Simulation summary

a-InGaZnO4 (cooling rate 270 K/ps), O atom (bonded to 3 In and 1 Zn; 3.07 Å from the defect) at an O vacancy (charge 0; the missing O was bonded to 2 In, 1 Ga and 1 Zn; nearest metals Ga at 1.6 Å, In at 1.9 Å, Zn at 2.0 Å, In at 2.3 Å and In at 3.6 Å) / HSE06 on r²SCAN geometries (remark: such values missed their lab check; a learned potential made the glass) / quadrupole coupling C_Q of ¹⁷O: 3.66 MHz